DFT results

baddeleyite-type HfO₂, S on the O site (S(O)), most favourable atomic arrangement for each defect charge by DD-r²SCAN (remark: not checked against measurements) => (0/2+) thermodynamic transition level above the valence band edge 2.40 eV, pressure dependence of the (+2/0) level above EV, d(ET − EV)/dP -9 meV/GPa, pressure derivative of the (+2/0) level depth below the conduction-band minimum 17 meV/GPa
4H-SiC in P63mc, Cu on Si's site, on the 2b site with 4 C neighbours at a mean 1.89 Å by r²SCAN with HSE06 band edges (remark: less sure for a partly filled d or f shell; the host's gap may be too narrow; this method missed its lab check) => (-/0) thermodynamic transition level above the valence band edge 1.52 eV, (-/0) thermodynamic transition level below the conduction band edge 1.62 eV, (2-/-) thermodynamic transition level above the valence band edge 2.10 eV, (2-/-) thermodynamic transition level below the conduction band edge 1.03 eV